Task: estimate the r2SCAN result for Zr2Ir6B (Fm-3m).
Answer: formation enthalpy -0.89 eV atom⁻¹